When Mg₈Sn₂Bi (space group C2/m) is calculated with r2SCAN, the heat of formation is -0.1 eV per atom.

We ran r2SCAN on Sr₅(BO₃)₃Cl (space group C222₁) and found that its heat of formation is -3.1 eV per atom.

When Cs₂TlCrF₆ (space group Fm-3m) is calculated with r2SCAN+U, the heat of formation is -2.9 eV per atom.

We ran r2SCAN on SrNi₄B₄ (space group P4₂/n) and found that its heat of formation is -0.3 eV per atom.

When ZrTi₂Pd₃ (space group P4/mmm) is calculated with r2SCAN, the heat of formation is -0.5 eV per atom.

We ran r2SCAN on Sc5Ir4In (space group P4/mmm) and found that its heat of formation is -1.0 eV per atom.

When Cr₄Rh₇Pt (space group P-1) is calculated with r2SCAN, the heat of formation is -0.1 eV per atom.

We ran r2SCAN on USiSe (space group I4/mmm) and found that its heat of formation is -1.0 eV per atom.

When Cr₂Co₉Ni (space group P4/mmm) is calculated with r2SCAN, the heat of formation is 0.1 eV per atom.

When K₃Mg₂VF₉ (space group P-3m1) is calculated with r2SCAN+U, the heat of formation is -3.4 eV per atom.

We ran r2SCAN on ScTa₅C₅ (space group C2/m) and found that its heat of formation is -0.8 eV per atom.

We ran r2SCAN on MgRhCuIn (space group F-43m) and found that its heat of formation is -0.3 eV per atom.

We ran r2SCAN+rVV10 on Co₂TaTe₆ (space group C2/m) and found that its heat of formation is -0.2 eV per atom.

When Hf₇P₄ (space group C2/m) is calculated with r2SCAN, the heat of formation is -1.2 eV per atom.

When LaFeAs₂ (space group Pmma) is calculated with r2SCAN, the heat of formation is -0.9 eV per atom.

When CsYTe₂ (space group R-3m) is calculated with r2SCAN+rVV10, the heat of formation is -1.7 eV per atom.